{"compound": "Na2ZrCl6", "space_group": "R-3", "method": "HSE06+D3", "calculated smallest valence-to-conduction band gap at the same k-point [eV]": 5.075}
{"compound": "Hg4ZnS3Se2", "space_group": "R3m", "method": "DFT-r2SCAN", "V/N [Å^3/atom]": 26}
{"compound": "Pd2AuZn3", "space_group": "P4/mmm", "system": "+1.5% biaxial strain in the (001) plane, other dimensions held", "method": "vdW-DF3-opt1", "density of states within about 0.2 eV of the Fermi energy [states/eV per atom]": 0.301, "elastic strain energy [meV atom⁻¹]": 6.211, "average in-plane normal stress (+ tensile, − compressive) [GPa]": 4.395}
{"compound": "SrAgTeCl", "space_group": "P4/nmm", "method": "DFT (LDA)", "remark": "doubtful", "mean high-frequency relative permittivity": 7.164, "directionally averaged long-wavelength refractive index": 2.677}
{"compound": "BaSrBiTaO6", "space_group": "Cm", "method": "DFT-HSE06", "calculated energy band gap [eV]": 3.5}
{"compound": "TiZrPtSe6", "space_group": "No. 149", "method": "vdW-DF2", "remark": "without LO-TO splitting", "highest phonon wavenumber at q = 0 (without LO–TO splitting) [cm^-1]": 217}
{"compound": "In3AlN3Sb", "space_group": "No. 160", "method": "DFT-r2SCAN", "formation energy per atom [eV per atom]": -0.2}
{"compound": "Mg4NiRh", "space_group": "Cmmm", "system": "-3% biaxial strain in the (010) plane", "method": "HISS", "calculated energy band gap [eV]": 0.0}
{"compound": "Cd2HgSeTe2", "space_group": "No. 44", "method": "DFT-HSE06", "calculated energy band gap [eV]": 0.8}
{"compound": "Na2O", "space_group": "No. 136", "method": "PET-OMAD-S (machine-learned potential)", "mean phonon thermal conductivity κph at a temperature of 300 K [W/m·K]": 7.990, "300 K lattice thermal conductivity (LTC) transverse to the c axis [W/m·K]": 6.821, "lattice contribution to the c-axis thermal conductivity at 300 K [W/m·K]": 10.33, "average lattice thermal conductivity of the isotopically pure crystal at 300 K [W/m·K]": 7.992}
{"compound": "CaIn2TiO6", "space_group": "No. 146", "system": "at 9 GPa", "method": "DFT-PBEsol", "remark": "without LO-TO splitting", "highest phonon wavenumber at q = 0 (without LO–TO splitting) [cm^-1]": 672}
{"compound": "HgTlBiSnBr4", "space_group": "No. 8", "method": "DFT-r2SCAN", "formation energy per atom [eV per atom]": -0.7}
{"compound": "Sr2SeI2", "space_group": "No. 164", "method": "DFT (LDA)", "effective mass of electrons [m_0]": 0.50}
{"compound": "LaBiO2Se", "space_group": "No. 107", "system": "lattice parameters set to LaBiO2Te values", "method": "DFT-HSE06", "calculated smallest valence-to-conduction band gap at the same k-point [eV]": 1.752}
{"compound": "CuAu3Sb8", "space_group": "No. 12", "method": "DFT-r2SCAN", "mass per unit volume [g/cm³]": 8.794, "mean NN distance [Å]": 2.710, "lattice parameter a [Å]": 10.85, "lattice constant b [Å]": 8.483, "c [Å]": 8.588, "β angle of the conventional unit cell [°]": 128.9}
{"compound": "α-Ti", "system": "+1% [11-20] uniaxial strain", "method": "DFT-HSE06", "density of states within about 0.2 eV of the Fermi energy [states/eV per atom]": 0.570, "Fermi-surface average of vF [10⁵ m/s]": 4.190, "elastic strain energy [meV atom⁻¹]": 0.801, "uniaxial stress σ (positive in tension) [GPa]": 1.409}